Within PBE0, 2H-CuInO2 (space group P63/mmc) (-1.2% biaxial strain in the (0001) plane) is found to have a calculated band gap of 2.5 eV.
Ba₄PbHf₅O₁₅ (space group P4/mmm) was studied in rSCAN (remark: doubtful: it includes the strain energy of another functional's geometry), where its formation energy equals -3.6 eV/atom.
Sr₂TiSnO₆ (space group I4/m) (+1.2% biaxial strain in the (001) plane) was studied in GGA-PBE, where its mean electron effective mass equals 0.60 m_e.
Ga2PAs (space group Cm) was studied in AM05, where its formation energy equals -0.4 eV/atom.